Relaxed structures from a DFT study of Ge on Ga's site at the threading edge (a-type) dislocation in GaN (P63mc)

They can include metastable forms and reference structures, such as a clean host or a free molecule. Learned potentials proposed many of the starting structures, and made any amorphous part.

The defect in the dipole's cell (Ga339GeN340, charge -1), relaxed in r2SCAN:
680
Lattice="27.1075 0 -0.0001 1.6682 27.6389 -0.0003 0 0 10.3674" pbc="T T T"
Ga 19.433 0.158 0
Ga 16.055 0.323 0.002
Ga 26.203 0.355 0.001
Ga 2.51 0.548 0.002
Ga 12.653 0.541 0.002
Ga 5.907 0.706 0.002
Ga 9.267 0.708 0.002
Ga 17.814 2.941 0
Ga 21.122 2.884 -0.001
Ga 0.71 3.092 0
Ga 14.461 3.1 0
Ga 4.131 3.294 0.001
Ga 11.052 3.315 0
Ga 7.595 3.473 0.002
Ga 18.038 8.447 0
Ga 21.158 8.386 0.001
Ga 24.289 8.409 0.001
Ga 27.399 8.52 0.002
Ga 14.955 8.583 0
Ga 3.329 8.726 0.002
Ga 19.643 11.202 0
Ga 22.707 11.169 0.002
Ga 16.611 11.338 -0.001
Ga 25.764 11.253 0.002
Ga 1.667 11.447 0.001
Ga 21.182 13.955 0.001
Ga 24.215 13.985 0.004
Ga 27.22 14.172 0.001
Ga 3.081 14.445 0
Ga 25.675 16.88 0.006
Ga 1.533 17.161 -0.001
Ga 4.568 17.338 0.001
Ga 7.645 17.41 0.001
Ga 10.726 17.378 0
Ga 2.955 20.054 0.001
Ga 12.321 20.115 0
Ga 6.07 20.154 0.001
Ga 9.201 20.174 0.001
Ga 20.644 22.169 0.035
Ga 4.38 22.848 0
Ga 7.612 22.916 0
Ga 10.834 22.902 0
Ga 22.751 24.981 0.001
Ga 19.322 25.142 0.007
Ga 26.274 25.254 -0.001
Ga 15.901 25.416 -0.001
Ga 2.577 25.455 0
Ga 5.931 25.597 0
Ga 9.244 25.644 0.001
Ga 12.553 25.581 0
N 18.036 8.455 1.95
N 27.404 8.529 1.949
N 14.947 8.599 1.948
N 3.334 8.746 1.941
N 11.933 8.814 1.937
N 6.161 9.154 1.894
N 9.117 9.199 1.888
N 19.647 11.21 1.942
N 22.707 11.175 1.943
N 25.76 11.26 1.942
N 16.617 11.354 1.942
N 1.657 11.466 1.942
N 13.625 11.558 1.939
N 4.588 11.781 1.927
N 10.692 11.834 1.923
N 7.634 11.928 1.92
N 21.189 13.955 1.933
N 24.22 13.979 1.935
N 18.185 14.103 1.935
N 27.206 14.19 1.939
N 15.205 14.318 1.938
N 3.061 14.467 1.937
N 12.228 14.535 1.935
N 6.1 14.631 1.934
N 9.181 14.652 1.934
N 22.716 16.662 1.891
N 19.733 16.826 1.927
N 25.673 16.891 1.936
N 16.772 17.078 1.934
N 1.524 17.18 1.94
N 13.775 17.268 1.938
N 4.561 17.351 1.941
N 7.642 17.419 1.941
N 10.727 17.39 1.941
N 21.345 19.544 1.9
N 24.11 19.537 1.886
N 18.412 19.824 1.92
N 27.017 19.884 1.935
N 15.395 19.995 1.937
N 2.961 20.061 1.942
N 12.317 20.121 1.944
N 6.07 20.157 1.946
N 9.199 20.177 1.947
N 20.515 22.462 1.936
N 22.789 0.149 1.969
N 19.439 0.153 1.971
N 16.037 0.325 1.967
N 26.204 0.319 1.964
N 2.509 0.514 1.965
N 12.646 0.519 1.967
N 5.905 0.685 1.97
N 9.262 0.69 1.971
N 17.815 2.929 1.965
N 21.125 2.874 1.963
N 24.441 2.915 1.964
N 0.711 3.061 1.964
N 14.452 3.086 1.965
N 4.13 3.26 1.969
N 11.047 3.287 1.97
N 7.592 3.465 1.983
N 19.516 5.633 1.959
N 22.764 5.62 1.959
N 16.254 5.724 1.961
N 26.036 5.687 1.961
N 2.256 5.843 1.965
N 12.94 5.893 1.965
N 5.676 6.115 1.976
N 9.527 6.168 1.975
N 21.159 8.39 1.95
N 24.292 8.413 1.951
N 24.933 22.46 1.955
N 17.284 22.634 1.956
N 28.232 22.69 1.952
N 4.374 22.835 1.954
N 14.051 22.801 1.954
N 7.608 22.906 1.955
N 10.831 22.895 1.955
N 22.78 24.983 1.979
N 19.269 25.213 1.968
N 26.275 25.211 1.964
N 2.577 25.421 1.96
N 15.883 25.4 1.961
N 5.929 25.575 1.961
N 9.239 25.628 1.963
N 12.544 25.565 1.962
Ga 22.666 18.46 2.525
Ga 19.832 18.695 2.518
Ga 18.916 21.634 2.529
Ga 19.46 2.002 2.592
Ga 22.783 2.002 2.591
Ga 16.099 2.155 2.593
Ga 26.158 2.154 2.594
Ga 2.458 2.347 2.597
Ga 12.711 2.354 2.597
Ga 5.891 2.538 2.6
Ga 9.294 2.545 2.6
Ga 21.135 4.716 2.593
Ga 17.865 4.77 2.593
Ga 24.411 4.756 2.593
Ga 0.626 4.893 2.595
Ga 14.556 4.918 2.593
Ga 4.02 5.09 2.6
Ga 11.173 5.121 2.599
Ga 7.585 5.323 2.638
Ga 19.577 7.474 2.594
Ga 22.732 7.459 2.595
Ga 25.886 7.524 2.596
Ga 16.441 7.563 2.594
Ga 1.902 7.663 2.597
Ga 13.347 7.714 2.595
Ga 4.933 7.875 2.598
Ga 10.345 7.922 2.594
Ga 21.166 10.225 2.594
Ga 24.257 10.247 2.595
Ga 18.09 10.294 2.593
Ga 15.054 10.443 2.592
Ga 27.325 10.365 2.595
Ga 3.228 10.582 2.593
Ga 12.062 10.652 2.589
Ga 6.147 10.947 2.591
Ga 9.145 10.982 2.589
Ga 19.647 13.04 2.588
Ga 22.708 13 2.59
Ga 25.766 13.086 2.593
Ga 16.635 13.196 2.588
Ga 1.66 13.303 2.592
Ga 13.651 13.403 2.588
Ga 4.623 13.593 2.593
Ga 10.678 13.643 2.591
Ga 7.647 13.725 2.592
Ga 21.181 15.774 2.574
Ga 24.238 15.793 2.582
Ga 18.189 15.945 2.576
Ga 27.231 16.02 2.591
Ga 15.221 16.166 2.585
Ga 3.089 16.294 2.592
Ga 6.118 16.449 2.593
Ga 12.224 16.362 2.59
Ga 9.181 16.469 2.593
Ga 25.649 18.71 2.586
Ga 16.866 18.931 2.577
Ga 1.486 19.016 2.59
Ga 13.83 19.105 2.586
Ga 4.54 19.18 2.592
Ga 7.641 19.247 2.592
Ga 10.749 19.219 2.591
Ga 23.619 21.206 2.649
Ga 26.681 21.692 2.582
Ga 15.636 21.823 2.574
Ga 2.792 21.885 2.587
Ga 6.011 21.987 2.589
Ga 9.22 22.009 2.59
Ga 12.423 21.952 2.587
Ga 20.925 24.159 2.564
Ga 24.586 24.277 2.587
Ga 17.533 24.447 2.574
Ga 28.034 24.509 2.587
Ga 14.181 24.63 2.585
Ga 4.288 24.665 2.589
Ga 7.597 24.742 2.59
Ga 10.881 24.73 2.59
Ga 22.77 26.861 2.587
Ga 19.363 27.026 2.584
Ga 26.198 27.048 2.59
Ga 15.971 27.227 2.591
Ga 2.511 27.25 2.592
Ga 5.906 27.414 2.593
Ga 12.592 27.405 2.592
Ga 9.253 27.472 2.594
Ga 7.653 8.442 2.719
N 19.58 7.473 4.542
N 22.732 7.461 4.543
N 25.881 7.525 4.541
N 16.45 7.558 4.54
N 1.886 7.658 4.536
N 13.369 7.7 4.534
N 4.903 7.853 4.527
N 10.383 7.894 4.522
N 7.659 8.153 4.513
N 21.167 10.215 4.537
N 24.262 10.237 4.537
N 18.086 10.278 4.536
N 15.048 10.421 4.534
N 27.333 10.35 4.536
N 3.24 10.564 4.532
N 12.055 10.631 4.529
N 6.164 10.903 4.509
N 9.133 10.942 4.505
N 19.641 13.018 4.528
N 22.714 12.983 4.529
N 25.781 13.069 4.532
N 16.619 13.168 4.529
N 1.679 13.283 4.532
N 13.634 13.377 4.531
N 4.641 13.568 4.525
N 10.664 13.618 4.523
N 7.649 13.703 4.52
N 21.184 15.743 4.518
N 24.256 15.769 4.521
N 18.164 15.903 4.516
N 27.245 16.001 4.529
N 15.203 16.136 4.529
N 3.103 16.273 4.531
N 12.209 16.34 4.53
N 6.124 16.432 4.53
N 9.175 16.453 4.53
N 22.729 18.409 4.461
N 19.75 18.608 4.472
N 25.643 18.698 4.52
N 16.847 18.897 4.524
N 1.485 18.997 4.535
N 13.82 19.085 4.533
N 4.541 19.168 4.537
N 7.64 19.238 4.538
N 10.743 19.208 4.537
N 23.526 21.293 4.522
N 18.858 21.604 4.518
N 26.675 21.698 4.54
N 15.628 21.816 4.539
N 2.791 21.888 4.545
N 6.009 21.991 4.545
N 9.218 22.011 4.546
N 12.421 21.952 4.545
N 19.459 2.032 4.559
N 22.789 2.031 4.557
N 16.099 2.187 4.557
N 26.162 2.189 4.555
N 2.461 2.383 4.559
N 12.709 2.386 4.561
N 5.893 2.563 4.569
N 9.291 2.569 4.57
N 21.137 4.732 4.552
N 17.867 4.788 4.552
N 24.412 4.776 4.552
N 0.623 4.918 4.553
N 14.562 4.938 4.553
N 4.017 5.119 4.562
N 11.177 5.147 4.562
N 7.588 5.335 4.595
N 20.965 24.257 4.552
N 24.601 24.314 4.557
N 17.53 24.481 4.551
N 28.035 24.535 4.552
N 14.177 24.65 4.551
N 4.288 24.686 4.552
N 10.878 24.745 4.552
N 7.596 24.757 4.552
N 22.777 26.9 4.566
N 19.367 27.072 4.557
N 26.206 27.089 4.556
N 2.515 27.286 4.555
N 15.967 27.262 4.557
N 5.909 27.441 4.558
N 12.588 27.43 4.559
N 9.252 27.493 4.559
Ga 24.059 19.578 5.13
Ga 24.901 22.468 5.134
Ga 19.436 0.174 5.185
Ga 22.786 0.174 5.183
Ga 16.042 0.346 5.189
Ga 26.202 0.353 5.184
Ga 2.509 0.546 5.185
Ga 12.651 0.542 5.186
Ga 5.907 0.705 5.186
Ga 9.267 0.707 5.186
Ga 17.814 2.946 5.184
Ga 21.123 2.889 5.183
Ga 24.441 2.937 5.183
Ga 0.709 3.091 5.184
Ga 14.457 3.107 5.184
Ga 4.131 3.292 5.184
Ga 11.052 3.315 5.184
Ga 7.595 3.472 5.186
Ga 19.517 5.639 5.182
Ga 22.762 5.627 5.182
Ga 16.26 5.73 5.18
Ga 26.031 5.698 5.181
Ga 2.25 5.856 5.178
Ga 12.95 5.9 5.175
Ga 5.679 6.138 5.174
Ga 9.526 6.197 5.171
Ga 18.038 8.446 5.184
Ga 21.158 8.385 5.185
Ga 24.29 8.407 5.185
Ga 27.4 8.518 5.186
Ga 14.954 8.584 5.184
Ga 3.329 8.726 5.185
Ga 11.945 8.791 5.182
Ga 6.198 9.098 5.165
Ga 9.094 9.145 5.16
Ga 19.641 11.197 5.184
Ga 22.708 11.163 5.186
Ga 25.767 11.246 5.187
Ga 16.609 11.336 5.183
Ga 1.668 11.448 5.184
Ga 13.619 11.537 5.181
Ga 4.612 11.753 5.179
Ga 10.677 11.807 5.177
Ga 7.639 11.905 5.177
Ga 21.183 13.939 5.18
Ga 24.226 13.964 5.184
Ga 18.171 14.084 5.181
Ga 27.222 14.173 5.183
Ga 15.193 14.298 5.179
Ga 3.082 14.446 5.183
Ga 12.216 14.515 5.182
Ga 6.111 14.616 5.183
Ga 9.179 14.637 5.182
Ga 22.715 16.654 5.172
Ga 19.71 16.792 5.172
Ga 25.677 16.885 5.176
Ga 16.765 17.06 5.176
Ga 1.536 17.162 5.183
Ga 4.569 17.339 5.185
Ga 13.77 17.251 5.182
Ga 7.645 17.41 5.185
Ga 10.726 17.378 5.184
Ga 18.43 19.799 5.175
Ga 26.999 19.877 5.176
Ga 15.409 19.983 5.18
Ga 2.954 20.054 5.184
Ga 12.325 20.114 5.184
Ga 6.069 20.155 5.185
Ga 9.203 20.174 5.185
Ga 17.3 22.641 5.178
Ga 28.219 22.702 5.171
Ga 4.371 22.847 5.181
Ga 14.07 22.806 5.181
Ga 7.611 22.915 5.183
Ga 10.841 22.901 5.183
Ga 22.768 25.014 5.194
Ga 19.277 25.239 5.2
Ga 26.266 25.248 5.182
Ga 15.898 25.418 5.184
Ga 2.573 25.451 5.183
Ga 5.93 25.596 5.184
Ga 9.244 25.643 5.184
Ga 12.554 25.579 5.183
Ga 21.29 19.268 5.253
Ga 20.381 22.559 5.272
N 26.205 0.321 7.147
N 2.51 0.515 7.148
N 17.815 2.927 7.149
N 21.124 2.872 7.147
N 24.441 2.914 7.148
N 0.711 3.062 7.148
N 14.454 3.083 7.15
N 19.516 5.633 7.143
N 22.764 5.62 7.143
N 16.255 5.724 7.145
N 26.035 5.688 7.145
N 2.256 5.844 7.149
N 12.941 5.892 7.149
N 21.16 8.391 7.134
N 24.291 8.415 7.134
N 18.037 8.456 7.134
N 27.402 8.532 7.133
N 14.947 8.599 7.132
N 3.334 8.746 7.125
N 11.933 8.813 7.121
N 6.161 9.154 7.078
N 9.117 9.199 7.072
N 19.65 11.215 7.126
N 22.707 11.18 7.126
N 25.756 11.267 7.127
N 16.617 11.353 7.126
N 1.655 11.468 7.125
N 13.626 11.558 7.123
N 4.587 11.781 7.111
N 10.692 11.834 7.107
N 7.634 11.929 7.104
N 21.196 13.971 7.113
N 24.209 14 7.118
N 18.186 14.102 7.118
N 27.203 14.192 7.122
N 15.206 14.317 7.122
N 3.059 14.468 7.121
N 12.228 14.535 7.119
N 6.099 14.632 7.118
N 9.181 14.652 7.118
N 22.714 16.743 7.125
N 19.726 16.821 7.101
N 25.668 16.892 7.109
N 16.772 17.075 7.116
N 1.52 17.181 7.124
N 13.775 17.268 7.122
N 4.559 17.351 7.124
N 7.641 17.419 7.125
N 10.727 17.39 7.124
N 21.309 19.448 7.078
N 24.066 19.507 7.087
N 18.417 19.811 7.1
N 26.999 19.886 7.119
N 15.394 19.997 7.12
N 2.956 20.061 7.126
N 12.317 20.121 7.128
N 6.068 20.157 7.13
N 9.199 20.177 7.13
N 20.486 22.433 7.096
N 24.996 22.479 7.09
N 17.279 22.631 7.121
N 28.251 22.695 7.126
N 4.38 22.837 7.135
N 14.051 22.801 7.133
N 7.61 22.907 7.137
N 10.831 22.895 7.137
N 26.283 25.216 7.147
N 2.581 25.424 7.143
N 15.884 25.398 7.144
N 5.93 25.576 7.145
N 9.24 25.628 7.146
N 12.545 25.565 7.145
N 19.44 0.146 7.154
N 22.789 0.147 7.153
N 16.042 0.318 7.153
N 12.647 0.517 7.15
N 5.905 0.686 7.154
N 9.262 0.69 7.155
N 4.13 3.261 7.153
N 11.048 3.286 7.154
N 7.592 3.465 7.167
N 5.676 6.116 7.16
N 9.527 6.168 7.159
N 22.791 24.969 7.165
N 19.279 25.196 7.16
Ga 19.46 1.998 7.778
Ga 22.782 2 7.776
Ga 16.101 2.151 7.78
Ga 26.158 2.155 7.777
Ga 2.459 2.348 7.781
Ga 12.712 2.353 7.781
Ga 5.892 2.539 7.784
Ga 9.294 2.545 7.784
Ga 21.135 4.715 7.777
Ga 17.865 4.769 7.777
Ga 24.411 4.756 7.777
Ga 0.626 4.893 7.778
Ga 14.557 4.916 7.778
Ga 4.02 5.09 7.784
Ga 11.173 5.121 7.782
Ga 7.585 5.324 7.822
Ga 19.577 7.474 7.778
Ga 22.732 7.46 7.779
Ga 25.886 7.525 7.78
Ga 16.442 7.563 7.778
Ga 1.901 7.665 7.781
Ga 13.347 7.713 7.779
Ga 4.932 7.876 7.781
Ga 10.345 7.922 7.778
Ga 21.167 10.227 7.779
Ga 24.256 10.249 7.78
Ga 18.092 10.296 7.778
Ga 15.055 10.443 7.777
Ga 27.322 10.369 7.78
Ga 3.227 10.583 7.776
Ga 12.062 10.652 7.773
Ga 6.146 10.947 7.775
Ga 9.145 10.983 7.772
Ga 19.651 13.046 7.774
Ga 22.706 13.004 7.779
Ga 25.759 13.094 7.778
Ga 16.635 13.194 7.774
Ga 1.657 13.304 7.776
Ga 13.652 13.403 7.772
Ga 4.621 13.593 7.777
Ga 10.679 13.643 7.775
Ga 7.646 13.726 7.776
Ga 21.165 15.777 7.776
Ga 24.246 15.801 7.787
Ga 18.182 15.938 7.774
Ga 27.23 16.019 7.775
Ga 15.219 16.164 7.771
Ga 3.087 16.295 7.777
Ga 6.117 16.449 7.777
Ga 12.223 16.362 7.775
Ga 9.18 16.469 7.777
Ge 22.662 18.507 7.765
Ga 19.762 18.657 7.797
Ga 25.662 18.693 7.781
Ga 16.853 18.926 7.767
Ga 1.482 19.016 7.775
Ga 13.828 19.105 7.773
Ga 4.538 19.18 7.776
Ga 7.641 19.246 7.776
Ga 10.748 19.219 7.775
Ga 18.867 21.616 7.775
Ga 26.726 21.705 7.775
Ga 15.629 21.824 7.769
Ga 2.804 21.887 7.771
Ga 6.014 21.988 7.773
Ga 9.22 22.009 7.773
Ga 12.422 21.953 7.771
Ga 20.948 24.132 7.804
Ga 24.609 24.281 7.776
Ga 17.528 24.442 7.77
Ga 28.043 24.513 7.771
Ga 14.179 24.63 7.771
Ga 4.291 24.666 7.773
Ga 7.597 24.742 7.774
Ga 10.881 24.73 7.774
Ga 22.771 26.856 7.778
Ga 19.369 27.013 7.787
Ga 26.202 27.051 7.774
Ga 15.971 27.225 7.777
Ga 2.513 27.253 7.776
Ga 5.907 27.415 7.776
Ga 12.592 27.404 7.776
Ga 9.253 27.472 7.777
Ga 7.653 8.443 7.902
Ga 23.814 21.236 7.869
N 22.656 18.497 9.607
N 19.459 2.023 9.743
N 22.788 2.028 9.742
N 16.104 2.174 9.742
N 26.163 2.191 9.739
N 2.461 2.384 9.743
N 12.71 2.386 9.745
N 21.137 4.73 9.736
N 17.868 4.785 9.736
N 24.411 4.776 9.735
N 0.623 4.919 9.736
N 14.565 4.934 9.737
N 4.017 5.12 9.746
N 11.178 5.146 9.746
N 19.581 7.473 9.726
N 22.732 7.461 9.726
N 25.88 7.526 9.725
N 16.451 7.557 9.724
N 1.885 7.659 9.72
N 13.37 7.699 9.718
N 4.902 7.854 9.71
N 10.384 7.894 9.706
N 7.659 8.153 9.697
N 21.168 10.216 9.72
N 24.261 10.24 9.721
N 18.088 10.279 9.719
N 15.05 10.421 9.718
N 27.329 10.354 9.72
N 3.239 10.564 9.715
N 12.055 10.63 9.712
N 6.164 10.903 9.693
N 9.133 10.942 9.689
N 19.645 13.023 9.711
N 22.711 12.989 9.715
N 25.771 13.079 9.715
N 16.624 13.17 9.714
N 1.677 13.282 9.716
N 13.635 13.375 9.715
N 4.64 13.567 9.708
N 10.664 13.618 9.707
N 7.648 13.703 9.704
N 21.176 15.753 9.696
N 24.234 15.797 9.708
N 18.181 15.913 9.708
N 27.241 15.998 9.713
N 15.203 16.132 9.713
N 3.101 16.272 9.715
N 12.209 16.339 9.714
N 6.124 16.432 9.714
N 9.175 16.452 9.714
N 19.783 18.631 9.7
N 25.647 18.683 9.701
N 16.828 18.885 9.705
N 1.487 18.995 9.716
N 13.813 19.084 9.718
N 4.542 19.167 9.72
N 7.639 19.237 9.721
N 10.74 19.207 9.721
N 23.721 21.292 9.68
N 18.734 21.607 9.705
N 26.73 21.706 9.73
N 15.59 21.821 9.726
N 2.809 21.888 9.728
N 6.014 21.991 9.729
N 9.215 22.011 9.729
N 12.408 21.953 9.728
N 24.623 24.314 9.743
N 17.522 24.481 9.736
N 28.046 24.539 9.736
N 4.292 24.687 9.736
N 10.876 24.746 9.736
N 14.173 24.653 9.736
N 7.596 24.758 9.736
N 26.21 27.093 9.739
N 2.517 27.29 9.739
N 15.967 27.262 9.741
N 5.909 27.443 9.742
N 12.587 27.432 9.743
N 9.252 27.495 9.743
N 5.893 2.564 9.753
N 9.291 2.57 9.753
N 7.588 5.335 9.779
N 20.992 24.153 9.757
N 22.778 26.887 9.751
N 19.378 27.027 9.751
Ga 6.198 9.098 10.349
Ga 9.094 9.144 10.344
Ga 22.678 16.72 10.346
Ga 24.068 19.573 10.345
Ga 18.419 19.803 10.346
Ga 22.783 0.168 10.366
Ga 24.439 2.935 10.366
Ga 19.517 5.637 10.366
Ga 22.761 5.627 10.366
Ga 16.261 5.729 10.363
Ga 26.03 5.699 10.365
Ga 2.249 5.857 10.361
Ga 12.952 5.898 10.358
Ga 5.68 6.139 10.357
Ga 9.527 6.197 10.355
Ga 11.946 8.79 10.365
Ga 13.62 11.536 10.364
Ga 4.611 11.753 10.363
Ga 10.678 11.806 10.361
Ga 7.639 11.904 10.36
Ga 18.178 14.095 10.364
Ga 15.195 14.296 10.363
Ga 12.217 14.514 10.365
Ga 6.111 14.615 10.366
Ga 9.179 14.637 10.365
Ga 19.733 16.851 10.365
Ga 16.769 17.057 10.359
Ga 13.772 17.25 10.365
Ga 21.261 19.805 10.366
Ga 26.999 19.874 10.364
Ga 15.404 19.986 10.362
Ga 24.975 22.488 10.364
Ga 17.286 22.64 10.366
Ga 28.25 22.708 10.366
Ga 14.054 22.808 10.366
